Simulation summary

Crystal	Space group	Functional	Bulk elastic modulus [GPa]
AcNaO2	P2_1/c, no. 14	r2SCAN+rVV10	94
HgO6Ta2	Pnma, no. 62	r²SCAN	106
Bi2CsTe6Y7	R-3m, no. 166	r2SCAN+rVV10	53
O12Tl6U	R-3, no. 148	r²SCAN	133
LiMgN4Y2Zr	R3m, no. 160	r²SCAN	168
AsCuNa2S4	Pc, no. 7	r2SCAN+rVV10	31
BiIn2Te	R-3m, no. 166	r²SCAN	47
Os11IrSi12	P4/mmm	r²SCAN	316